Computed values

When the third saddle point along the reaction coordinate for Ge–Sn cleavage by OH⁻ in water (GeSn modeled as a GeF3-SnH3 cluster) (3 further explicit waters, etchant at 1 mol/L, associative path; at this point: H transfer) is calculated with ωB97M-V/SMD//B3LYP-D4, the charge of the central Ge in Knizia's intrinsic atomic orbital scheme is 1.87 e and the intrinsic atomic orbital (IAO) charge of the departing tin is -0.08 e.

When the intermediate in the aqueous cleavage of the Ge-Ge bond of GeH3-GeH3 (a cluster model of germanium) by water (3 further explicit waters, in pure water, direct path with no adduct; at this point: with the bond broken and a new group on the center) is calculated with ωB97M-V/SMD//B3LYP-D4, the charge of the central Ge in Knizia's intrinsic atomic orbital scheme is 0.82 e, the intrinsic atomic orbital (IAO) charge of the departing germanium is -0.25 e and the new-bond Ge–O Wiberg index is 0.62.

We ran ωB97M-V/SMD//B3LYP-D4 on the second intermediate in the aqueous cleavage of the Ge-Sn bond of GeF3-SnH3 (a cluster model of GeSn) by OH⁻ (3 further explicit waters, etchant at 1 mol/L, associative path; at this point: with the bond broken and a new group on the center) and found that its charge of the central Ge in Knizia's intrinsic atomic orbital scheme is 1.89 e and its intrinsic atomic orbital (IAO) charge of the departing tin is -0.15 e.

When the GeH3-SnH3 cluster model of GeSn in the second intermediate state of germanium–tin bond scission by HF2⁻ in water (3 further explicit waters, etchant at 1 mol/L, direct path with no adduct; at this point: with the bond broken and a new group on the center) is calculated with ωB97M-V/SMD//B3LYP-D4, the charge of the central Ge in Knizia's intrinsic atomic orbital scheme is 0.84 e and the intrinsic atomic orbital (IAO) charge of the departing tin is -0.16 e.

We ran ωB97M-V/SMD//B3LYP-D4 on the second intermediate in the aqueous cleavage of the Ge-Si bond of Ge(SiH3)(OH)2-SiH3 (a cluster model of SiGe) by F⁻ (1 further explicit water, etchant at 1 mol/L, associative path; at this point: with the bond broken and a new group on the center) and found that its charge of the central Ge in Knizia's intrinsic atomic orbital scheme is 1.35 e, its intrinsic atomic orbital (IAO) charge of the departing silicon is -0.28 e and its new-bond Ge–F Wiberg index is 0.57.

When the second transition state in the aqueous cleavage of the Ge-H bond of GeH2(GeH3)-H (a cluster model of germanium) by OH⁻ (3 further explicit waters, etchant at 1 mol/L, direct path with no adduct; at this point: H transfer) is calculated with ωB97M-V/SMD//B3LYP-D4, the charge of the central Ge in Knizia's intrinsic atomic orbital scheme is 0.68 e and the intrinsic atomic orbital (IAO) charge of the departing hydrogen is -0.47 e.

When the second transition state in the aqueous cleavage of the Ge-Ge bond of Ge(GeH3)F2-GeH3 (a cluster model of germanium) by HF (3 further explicit waters, etchant at 1 mol/L, direct path with no adduct; at this point: 2 H transfers) is calculated with ωB97M-V/SMD//B3LYP-D4, the charge of the central Ge in Knizia's intrinsic atomic orbital scheme is 1.48 e and the intrinsic atomic orbital (IAO) charge of the departing germanium is -0.35 e.

When the second transition state in the aqueous cleavage of the Ge-H bond of GeH(GeH3)2-H (a cluster model of germanium) by OH⁻ (1 further explicit water, etchant at 1 mol/L, direct path with no adduct; at this point: H transfer) is calculated with ωB97M-V/SMD//B3LYP-D4, the charge of the central Ge in Knizia's intrinsic atomic orbital scheme is 0.58 e and the intrinsic atomic orbital (IAO) charge of the departing hydrogen is -0.45 e.

When the second transition state in the aqueous cleavage of the Ge-Si bond of GeH2(SiH3)-SiH3 (a cluster model of SiGe) by HO2⁻ (keeping its O-O bond) (3 further explicit waters, etchant at 1 mol/L, direct path with no adduct; at this point: H transfer) is calculated with ωB97M-V/SMD//B3LYP-D4, the charge of the central Ge in Knizia's intrinsic atomic orbital scheme is 0.65 e and the intrinsic atomic orbital (IAO) charge of the departing silicon is -0.02 e.

We ran ωB97M-V/SMD//B3LYP-D4 on the third transition state in the aqueous cleavage of the Ge-Si bond of Ge(SiH3)(OH)2-SiH3 (a cluster model of SiGe) by F⁻ (4 further explicit waters, etchant at 1 mol/L, associative path; at this point: 2 H transfers) and found that its charge of the central Ge in Knizia's intrinsic atomic orbital scheme is 1.36 e and its intrinsic atomic orbital (IAO) charge of the departing silicon is 0.02 e.

We ran ωB97M-V/SMD//B3LYP-D4 on the second intermediate in the aqueous cleavage of the Ge-H bond of Ge(SiH3)(OH)2-H (a cluster model of SiGe) by F⁻ (3 further explicit waters, etchant at 1 mol/L, associative path; at this point: with the bond broken and a new group on the center) and found that its charge of the central Ge in Knizia's intrinsic atomic orbital scheme is 1.33 e, its intrinsic atomic orbital (IAO) charge of the departing hydrogen is -0.54 e and its new-bond Ge–F Wiberg index is 0.54.

We ran ωB97M-V/SMD//B3LYP-D4 on the fourth transition state in the aqueous cleavage of the Ge-Sn bond of GeF3-SnH3 (a cluster model of GeSn) by HF2⁻ (3 further explicit waters, etchant at 1 mol/L, associative path; at this point: H transfer) and found that its charge of the central Ge in Knizia's intrinsic atomic orbital scheme is 1.98 e and its intrinsic atomic orbital (IAO) charge of the departing tin is 0.11 e.